DFT-r2SCAN predicts that Cu2 Nb1 Pd8 [No. 12] has a cell volume per atom of 14.5 Å³/atom. r2SCAN+rVV10 predicts that Mo1 Se10 V4 [No. 160] has a stiffness matrix element C11 of 153 GPa, a stiffness matrix element C12 of 47.2 GPa, a stiffness matrix element C13 of 12.2 GPa, a stiffness matrix element C33 of 41.9 GPa, a stiffness matrix element C44 of 12.0 GPa and a stiffness matrix element C14 of -2.9 GPa.